Computed values

Ag₃Mg₂BiO₆ (C2/m, #12) | r2SCAN | average distance from the Ag site to its 6 nearest neighbors: 2.798 Å
Ag₂Pb₂Se₃ (C2/m, #12) | r2SCAN | average distance from the Ag site to its 6 nearest neighbors: 2.761 Å